Calculated properties

Mg3Pb4S3Se4 (Cm, No. 8), As on the Se site (AsSe) (site 4 of 4), 1-in-12 replacement | DFT (LDA) (remark: doubtful: the moment doesn't fit the electron count, so bands are partly filled on this k-mesh) | total magnetic moment per cell: 0.534 μB | largest on-site spin moment: 0.166 μB